compound	symmetry	system	measured	functional	remark	result
Ag2GeS2Se2Zn	Fmm2, No. 42	-	-	HSE06 hybrid DFT	-	calculated E_gap 1.11 eV
CoFePt	Pnma, No. 62	-	-	PET-OMat-S (machine-learned potential)	without LO-TO splitting	highest phonon wavenumber at q = 0 (without LO–TO splitting) 264 cm⁻¹
Hf4IrNi3	R-3m, No. 166	lattice parameters set to Ti4IrNi3 values	-	r2SCAN meta-GGA	-	mean nearest-neighbour distance 2.559 Å; mean distance between the Hf site and its first-shell neighbors 2.711 Å
Al2AsGa2Sb3	C2, No. 5	-	-	r2SCAN meta-GGA	-	ΔEf -0.30 eV atom⁻¹
AlCOY	R-3m, No. 166	uniaxially strained by -1.6% along [11-20]	-	DFT (PBEsol)	-	volume per atom 13.1 Å^3/atom
epsilon-In2S3	-	under +3.6% shear between [11-20] and [1-100]	unstrained In2S3 (β, I41/amd): band gap 2.1 eV (indirect)	HSE06 hybrid DFT	-	calculated E_gap 1.45 eV
O6Pb2TaZr	Fm-3m, No. 225	-	-	SevenNet-l3i5 (machine-learned potential)	-	lowest optical phonon frequency at Γ (imaginary shown as negative) -60.04 cm⁻¹
Mn3FeNi4	P4/mmm	-	-	r2SCAN meta-GGA	-	volume per atom 12.2 Å^3/atom